First-principles data

Hf on Si's site near the interface of monoclinic HfO2(001) on amorphous SiO2, 4-coordinated site (all O) in amorphous SiO2, 6.3 Å away from interface 2 by TASK (remark: one site in one model; shallow levels aren't counted) → stable charge across the gap of monoclinic HfO2 0.00 e